Simulation summary

| compound | space group | case | method | remark | result |
|---|---|---|---|---|---|
| MgLaAg2Zn2 | P-3m1 | - | HISS | without LO-TO splitting | highest zone-center phonon frequency 200 cm-1 |
| zinc metagermanate ilmenite | - | -1.5% biaxial strain in the (11-20) plane | DFT-r2SCAN | - | volume 9.7 Å³/atom |
| Pd6In3Hf2Ga | Cmmm | - | DFT-r2SCAN | - | density of states within about 0.4 eV of the Fermi level 0.343 states/eV per atom; highest zone-centre vibration of the computed cell 173.9 cm⁻¹; energy of mixing from Pd2InHf and Pd2InGa in the P4/mmm structure -16.61 meV/atom |
| Pb3MgSe2Te2 | R3m | - | DFT-PBEsol | - | lowest optical phonon at the zone centre (negative if imaginary) 39.36 cm⁻¹ |
| ScHfGe4 | Pm | - | DFT-PBEsol | - | volume 17.5 Å³/atom |
| tetragonal zircon bismuth orthovanadate | I4_1/amd | - | DFT-r2SCAN | - | shear modulus (Hill average) 37.65 GPa; Young's modulus (Hill average) 102.7 GPa; elastic constant C11 208.8 GPa; elastic constant C12 46.93 GPa; elastic constant C13 90.74 GPa |
| V2Ir3Ga | P4/mmm | - | DFT-PBEsol | - | density of states within about 0.2 eV of the Fermi level 0.799 states/eV per atom; shear modulus (Hill average) 127.5 GPa; Young's modulus (Hill average) 331.9 GPa; elastic constant C11 518.2 GPa; elastic constant C12 125.2 GPa; elastic constant C13 209.8 GPa |
| SrMg2P2 | I4/mmm | - | SOGGA11 | - | lowest optical phonon at the zone centre (negative if imaginary) 43.56 cm⁻¹; mean electronic relative permittivity 7.903; long-wavelength refractive index (mean over directions) 2.811 |